Calculated properties

[r²SCAN] ZrTiAs in I4/mmm: resistivity temperature coefficient α at 300 K = 0.39 % per K, resistivity ρ at T = 77 K = 2.2 μΩ·cm, lowest 8 nm nanowire resistivity among the three axes at 300 K = 32 μΩ·cm, electronic mean free path λ at T = 300 K weighted by contribution to the current = 9.4 nm, Drude scattering time τ at 300 K = 19 fs, carrier thermal conductivity at 300 K according to the Wiedemann–Franz law = 36 W/(m·K)
[r²SCAN] YbZn2Sb2 in P-3m1: resistivity temperature coefficient α at 300 K = 0.34 % per K, resistivity ρ at T = 77 K = 14 μΩ·cm, lowest 8 nm nanowire resistivity among the three axes at 300 K = 120 μΩ·cm, electronic mean free path λ at T = 300 K weighted by contribution to the current = 13 nm, Drude scattering time τ at 300 K = 27 fs, carrier thermal conductivity at 300 K according to the Wiedemann–Franz law = 12 W/(m·K)
[PBEsol + spin-orbit coupling] 1T-IrTe2: resistivity temperature coefficient α at 300 K = 0.35 % per K, resistivity ρ at T = 77 K = 7.3 μΩ·cm, lowest 8 nm nanowire resistivity among the three axes at 300 K = 47 μΩ·cm, electronic mean free path λ at T = 300 K weighted by contribution to the current = 4.4 nm, Drude scattering time τ at 300 K = 6.3 fs, carrier thermal conductivity at 300 K according to the Wiedemann–Franz law = 20 W/(m·K)
[r²SCAN] antiperovskite Lu3InN in Pm-3m: resistivity temperature coefficient α at 300 K = 0.38 % per K, resistivity ρ at T = 77 K = 3.7 μΩ·cm, lowest 8 nm nanowire resistivity among the three axes at 300 K = 52 μΩ·cm, electronic mean free path λ at T = 300 K weighted by contribution to the current = 9.8 nm, Drude scattering time τ at 300 K = 19 fs, carrier thermal conductivity at 300 K according to the Wiedemann–Franz law = 32 W/(m·K)
[PBEsol + spin-orbit coupling] PtIn2 in Fm-3m: resistivity temperature coefficient α at 300 K = 0.35 % per K, resistivity ρ at T = 77 K = 1.3 μΩ·cm, lowest 8 nm nanowire resistivity among the three axes at 300 K = 18 μΩ·cm, electronic mean free path λ at T = 300 K weighted by contribution to the current = 16 nm, Drude scattering time τ at 300 K = 14 fs, carrier thermal conductivity at 300 K according to the Wiedemann–Franz law = 120 W/(m·K)
[r²SCAN] Ba2Ga7Sn in P-4m2: resistivity temperature coefficient α at 300 K = 0.35 % per K, resistivity ρ at T = 77 K = 3.6 μΩ·cm, lowest 8 nm nanowire resistivity among the three axes at 300 K = 30 μΩ·cm, electronic mean free path λ at T = 300 K weighted by contribution to the current = 11 nm, Drude scattering time τ at 300 K = 10 fs, carrier thermal conductivity at 300 K according to the Wiedemann–Franz law = 40 W/(m·K)
[r²SCAN] Zr3O in R-3c: resistivity temperature coefficient α at 300 K = 0.37 % per K, resistivity ρ at T = 77 K = 8.2 μΩ·cm, lowest 8 nm nanowire resistivity among the three axes at 300 K = 55 μΩ·cm, electronic mean free path λ at T = 300 K weighted by contribution to the current = 6.2 nm, Drude scattering time τ at 300 K = 19 fs, carrier thermal conductivity at 300 K according to the Wiedemann–Franz law = 13 W/(m·K)
[r²SCAN] Ca4In2N in I4_1/amd: resistivity temperature coefficient α at 300 K = 0.35 % per K, resistivity ρ at T = 77 K = 7.8 μΩ·cm, lowest 8 nm nanowire resistivity among the three axes at 300 K = 46 μΩ·cm, electronic mean free path λ at T = 300 K weighted by contribution to the current = 11 nm, Drude scattering time τ at 300 K = 18 fs, carrier thermal conductivity at 300 K according to the Wiedemann–Franz law = 18 W/(m·K)